Simulation summary

At the r²SCAN+rVV10 on r²SCAN geometries level, interstitial Cu in Si-rich a-SiN:H (13 at.% H) (defect charge +1, ensemble average over cells) (remark: not checked against measurements; the glass is a bond-switching model) shows a barrier for 10 Å migration out of its deepest site of 2.03 eV.
According to PBEsol on r²SCAN geometries, a single interstitial Mg atom in a-InGaZnO$_{4}$ (defect charge +2, ensemble average over cells) (remark: not checked against measurements; a learned potential made the glass) has a barrier for 10 Å migration out of its deepest site of 2.24 eV.
At the PBEsol on r²SCAN geometries level, a single interstitial Mo atom in a-Ga$_{2}$O$_{3}$ (defect charge +4, ensemble average over cells) (remark: not checked against measurements; a learned potential made the glass; an electronic state is unsure; a saddle is unconfirmed; a lower path may be missing) shows a barrier for 10 Å migration out of its deepest site of 4.84 eV.
At the DD-PBE0 on r²SCAN geometries level, an extra Li atom in borosilicate glass with four B to 15 Si (charge +1, mean over cells) (remark: not checked against measurements; the glass is a bond-switching model) shows a barrier for 10 Å migration out of its deepest site of 0.73 eV.
According to HSE06 on r²SCAN geometries, an extra Ca atom in amorphous AlN (charge +2, mean over cells) (remark: not checked against measurements; a learned potential made the glass; a lower path may be missing) has a barrier for 10 Å migration out of its deepest site of 3.43 eV.
According to DFT (r2SCAN), an extra Sb atom in hydrogenated amorphous silicon nitride (SiN:H) with 20% H (charge 0, mean over cells) (remark: not checked against measurements; the glass is a bond-switching model; a lower path may be missing) has a barrier for 10 Å migration out of its deepest site of 3.97 eV.
At the r²SCAN+rVV10 on r²SCAN geometries level, an extra K atom in phosphosilicate glass with one P to eight Si (charge +1, mean over cells) (remark: not checked against measurements; the glass is a bond-switching model) shows a barrier for 10 Å migration out of its deepest site of 1.02 eV.
According to DFT (r2SCAN), an extra Pb atom in fluorosilicate glass (SiOF) with 7% F (charge +1, mean over cells) (remark: not checked against measurements; the glass is a bond-switching model) has a barrier for 10 Å migration out of its deepest site of 1.21 eV.
According to HSE06 on r²SCAN geometries, a single interstitial Cu atom in a-HfO$_{2}$ (defect charge +1, ensemble average over cells) (remark: not checked against measurements; a learned potential made the glass; a lower path may be missing) has a barrier for 10 Å migration out of its deepest site of 2.34 eV.
At the DFT (r2SCAN) level, an additional lithium atom in an amorphous SiOCN matrix containing 11% hydrogen (defect charge +1, ensemble average over cells) (remark: not checked against measurements; the glass is a bond-switching model) shows a barrier for 10 Å migration out of its deepest site of 0.89 eV.
According to PBEsol on r²SCAN geometries, an interstitial Mg in organosilicate glass (SiCOH) where methyl groups number one-third of the Si atoms (defect charge +2, ensemble average over cells) (remark: not checked against measurements; the glass is a bond-switching model) has a barrier for 10 Å migration out of its deepest site of 1.65 eV.
At the PBEsol on r²SCAN geometries level, a single interstitial Li atom in a-Zr$_{2}$Al$_{2}$O$_{7}$ (defect charge +1, ensemble average over cells) (remark: not checked against measurements; a learned potential made the glass) shows a barrier for 10 Å migration out of its deepest site of 1.90 eV.